crystal, space group, method, logarithmic derivative of the magnetic moment with respect to volume, modulus of hydrostatic compression [GPa]
Cr3Fe3SiAs2, P-62m, r²SCAN, 1.18, 119